Simulation summary

r2SCAN+rVV10 run on monoclinic RbAgZrSeS2 (space group P2_1/m) finished: electrons per atom (filled shells, Rb 4p) = 6.0, band centre from the valence band top (filled shells, Rb 4p) = -11.24 eV, electrons per atom (filled shells, Ag 4d) = 9.8, band centre from the valence band top (filled shells, Ag 4d) = -4.47 eV, electrons per atom (filled shells, Zr 4d) = 2.6, electrons per atom (filled shells, Se 4p) = 4.8
DFT-r2SCAN run on Y2SiO5 (space group Pnma) finished: elastic constant (C11) = 240 GPa, elastic constant (C12) = 108 GPa, elastic constant (C13) = 109 GPa, elastic constant (C22) = 271 GPa, elastic constant (C23) = 134 GPa, elastic constant (C33) = 237 GPa
DFT-r2SCAN run on tetragonal CaPtCuSi2 (space group I-4m2) finished: electrons per atom (filled shells, Pt 5d) = 9.1, band centre from the Fermi level (filled shells, Pt 5d) = -4.25 eV, electrons per atom (filled shells, Cu 3d) = 9.7, band centre from the Fermi level (filled shells, Cu 3d) = -3.56 eV, electrons per atom (filled shells, Si 3p) = 3.3, band centre from the Fermi level (filled shells, Si 3p) = -3.66 eV
DFT-r2SCAN run on Ta3RuRh2 (space group P4/mmm) finished: unscreened plasma energy of free electrons = 6.14 eV, least unscreened plasma energy over polarisations = 5.15 eV, lowest plasmon = 9.98 eV, sunlight absorbed by an opaque piece = 38 %, daylight through a 10 nm film = 17 %, width of hyperbolic range = 0.00 eV
r2SCAN+rVV10 run on monoclinic CsMgBiPo3 (space group P2_1/m) finished: mean Bader basin volume (Cs) = 40.8 Å³, mean Bader basin volume (Mg) = 8.0 Å³, mean Bader basin volume (Bi) = 29.0 Å³, mean Bader basin volume (Po) = 54.8 Å³
DFT-r2SCAN run on monoclinic Zr3Co2Si7 (space group P2/m) finished: resistivity times mean free path along worst axis = 43.0 ×10⁻¹⁶ Ω m²
r2SCAN shifted to the HSE06 gap run on hexagonal Ba5Ru2O9Br2 (space group P6_3/mmc) finished: onset of direct absorption at 1 per μm = 2.90 eV, theoretical onset above band gap = 0.07 eV, onset of direct absorption at 10 per μm = 3.07 eV, direct absorption at 589 nm = 0.00 per μm, efficiency of an ideal solar cell 0.5 μm thick by direct absorption = 4.7 %
DFT-r2SCAN run on monoclinic CuNiSe2 (space group Pc) finished: quadrupole coupling size (Ni) = 14.7 MHz, highest NQR line (Ni) = 7.43 MHz
DFT-r2SCAN run on rhombohedral Y2MgSnO6 (space group R3) finished: volume = 12.5 Å³/atom
DFT-r2SCAN run on rhombohedral YNi4As2 (space group R-3m) finished: mean Bader basin volume (Y) = 15.0 Å³, mean Bader basin volume (Ni) = 11.7 Å³, mean Bader basin volume (As) = 19.0 Å³
r2SCAN+rVV10 run on triclinic stannous thiocyanate (space group P-1) finished: elastic constant (C24) = -3.0 GPa, elastic constant (C25) = 2.6 GPa, elastic constant (C26) = -3.7 GPa, elastic constant (C34) = 2.2 GPa, elastic constant (C35) = -4.7 GPa, elastic constant (C36) = 0.5 GPa
r2SCAN+rVV10 run on rhombohedral FrPt2Se3 (space group R-3m) finished: distance to the next valence band = 0.03 eV